compound  symmetry  method  remark  result
Ni6RhZn2  C2/m  r2SCAN  -  energy of formation -0.09 eV/atom
BiInBa  P3m1  r2SCAN+rVV10  -  shear modulus 15.7 GPa; Young's modulus 40.5 GPa; Poisson ratio 0.29; density 6.87 g/cm³; hydrostatic bulk modulus 31.3 GPa; universal anisotropy index 4.1
BaFe2Se4O12  P2/c  r2SCAN+U  -  elastic constant (C11) 82.2 GPa; elastic constant (C12) 43.8 GPa; elastic constant (C13) 26.3 GPa; elastic constant (C22) 118 GPa; elastic constant (C23) 28.2 GPa; elastic constant (C33) 94.9 GPa
CdOH  C2/m  r2SCAN+rVV10  -  field gradient Vzz (Cd) -16.7 ×10²¹ V/m²; field gradient's asymmetry (Cd) 0.55; field gradient Vzz (O) 11.2 ×10²¹ V/m²; field gradient's asymmetry (O) 0.03; quadrupole coupling size (O) 6.92 MHz; highest NQR line (O) 2.07 MHz
IrMg5Y  Cmcm  r2SCAN  -  volume 21.7 Å³/atom
CuFeSc2  Fm-3m  r2SCAN  -  unscreened plasma energy of free electrons 3.75 eV; lowest plasmon 13.25 eV; plasmonic quality −ε1/ε2 at 633 nm 0.56; sunlight absorbed by an opaque piece 41 %; daylight through a 10 nm film 35 %; mean interband ε2 from 800 to 2500 nm 37
AlMnSc2  P4/mmm  r2SCAN  -  shear modulus 46.5 GPa; Young's modulus 115 GPa; Poisson ratio 0.24; density 3.68 g/cm³; hydrostatic bulk modulus 72.5 GPa; universal anisotropy index 1.8
Nb4PdSe8  P63/mmc  r2SCAN  -  plasma frequency 1.85 eV; rms Fermi velocity 1.99 ×10⁵ m/s; resistivity times mean free path 30.1 ×10⁻¹⁶ Ω m²; lowest plasma frequency 1.79 eV; highest plasma frequency 1.95 eV; resistivity times mean free path along best axis 28.3 ×10⁻¹⁶ Ω m²
MgCu2In  P63/mmc  r2SCAN  -  shear modulus 44.3 GPa; Young's modulus 114 GPa; Poisson ratio 0.28; density 6.71 g/cm³; hydrostatic bulk modulus 87.4 GPa; universal anisotropy index 0.19
alpha-KHF2  -  HSE06  -  calculated band gap 9.40 eV
LiReCl6  C2/m  r2SCAN+rVV10  -  mean Bader basin volume (Li) 3.4 Å³; mean Bader basin volume (Re) 12.3 Å³; mean Bader basin volume (Cl) 28.9 Å³
TlPdCl3  Pm-3m  r2SCAN  -  net moment 0.00 μB/atom
Cu2Zr2Si3  Cmcm  r2SCAN  -  wavelength (dip in reflectance) 740 nm; reflectance (dip in reflectance) 50 %
Rh2NiTe4  Fd-3m  r2SCAN  -  electrons per atom (filled shells, Te 5p) 4.1; band centre from the Fermi level (filled shells, Te 5p) -3.80 eV
Yb2MgSi2  P4/mbm  r2SCAN  -  interband ε2 (0.5 eV) 57; interband ε2 (0.75 eV) 31; interband ε2 (1 eV) 18; interband ε2 (1.25 eV) 12; interband ε2 (1.5 eV) 12; interband ε2 (2 eV) 12
ScZrRuIn  P4mm  r2SCAN  metallic, and in good metals electrons carry most of the heat  bulk over shear modulus 1.84; longitudinal sound speed 5.16 km/s; transverse sound speed 2.90 km/s; mean sound speed 3.23 km/s; Debye temperature 357 K; minimum lattice thermal conductivity 0.84 W/(m K)
Hg2K2Te2S  C2/m  HSE06  -  calculated band gap 1.29 eV
Al3Ag2IrZr2Hf  Amm2  r2SCAN  -  plasma frequency 2.90 eV; rms Fermi velocity 3.04 ×10⁵ m/s; resistivity times mean free path 19.3 ×10⁻¹⁶ Ω m²; lowest plasma frequency 2.56 eV; highest plasma frequency 3.43 eV; resistivity times mean free path along best axis 15.1 ×10⁻¹⁶ Ω m²
Fe3Sr3N5  P-1  r2SCAN  -  electron density of states mass 7.3 m_e; effective density of conduction states at 300 K 4.9e+20 per cm³; distance to the next conduction band of its spin 0.05 eV; hole mass 2.6 m_e; hole density of states mass 2.7 m_e; effective density of valence states at 300 K 1.1e+20 per cm³
RhMnYSi2  I-4m2  r2SCAN  -  resistivity times mean free path along worst axis 33.3 ×10⁻¹⁶ Ω m²
Bi2KRb5  P-6m2  r2SCAN+rVV10  -  mean Bader charge (Rb) 0.66 e; mean Bader charge (K) 0.69 e; mean Bader charge (Bi) -2.00 e
Mn2TbBaO6  P21/c  r2SCAN+U  -  mean Bader basin volume (Ba) 20.1 Å³; mean Bader basin volume (Tb) 13.5 Å³; mean Bader basin volume (Mn) 7.1 Å³; mean Bader basin volume (O) 11.4 Å³
Au5Ca6Sb  Immm  r2SCAN  -  plasma frequency 3.91 eV; rms Fermi velocity 5.65 ×10⁵ m/s; resistivity times mean free path 19.8 ×10⁻¹⁶ Ω m²; lowest plasma frequency 3.17 eV; highest plasma frequency 4.45 eV; resistivity times mean free path along best axis 15.9 ×10⁻¹⁶ Ω m²
Ga4Pt2Sc3  C2/m  r2SCAN  -  interband ε2 (0.5 eV) 32; interband ε2 (0.75 eV) 20; interband ε2 (1 eV) 23; interband ε2 (1.25 eV) 29; interband ε2 (1.5 eV) 32; interband ε2 (2 eV) 19